AgCuIn₄ (space group I422) was studied in PET-MAD-S 1.6 (machine-learned potential), where its bulk modulus equals 60 GPa.

Within MACE-MPA-0 (machine-learned potential), ordered Ge₀.₂Si₀.₈C (space group I-4) is found to have a bulk modulus of 206 GPa.

Within MACE-MPA-0 (machine-learned potential), CaMnPBr (space group P4/mmm) (remark: not the ground state) is found to have a bulk modulus of 47 GPa.

Within PBEsol, copper (remark: doubtful) is found to have a bulk modulus of 171 GPa. In the lab, Cu (Fm-3m) shows a bulk modulus of 138 GPa (293 K, 99.9% purity).

Within PET-OMAD-S (machine-learned potential), K₂Bi₄S₇ (space group C2/c) is found to have a bulk modulus of 20 GPa.

Ta3Ge (space group Pm-3n) (on the lattice of Ta3Sn) was studied in PET-OMAD-S (machine-learned potential), where its bulk modulus equals 138 GPa.

Hf₃S₄Se₂ (space group P-3m1) was studied in SevenNet-0+D3(BJ) (machine-learned potential), where its bulk modulus equals 43 GPa.

ordered HfS₁.₂₅Te₀.₂₅Se₀.₅ (space group Cm) was studied in PET-MAD-S 1.6 (machine-learned potential), where its bulk modulus equals 45 GPa.

Within MACE-MPA-0 (machine-learned potential), Ti₄CoNi₃Si₄ (space group Pm) is found to have a bulk modulus of 168 GPa.

ordered Sn₀.₂Si₀.₈C (space group P3m1) was studied in MACE-MPA-0 (machine-learned potential), where its bulk modulus equals 193 GPa.

HfMoN₂ (space group P-6m2) was studied in PBE, where its bulk modulus equals 289 GPa.

ScSbSe₂Te (space group R3m) was studied in LDA, where its bulk modulus equals 39 GPa.